{"compound": "Ta3B4", "space_group": "Immm", "system": "Sc substituting for Ta (7-fold site), 1 in 15", "method": "MGGAC", "density of states within about 0.4 eV of the Fermi level [states/eV per atom]": 0.233}